{"formula": "C12H14CuO7P2", "sg": "C2/c", "xc": "hybrid DFT (HSE06)", "calculated least direct gap [eV]": 3.79}